Calculated properties

formula	symmetry	method	D(E_F) [per eV per atom]
Au1 Ge1 La1	No. 187	DFT-r2SCAN	0.61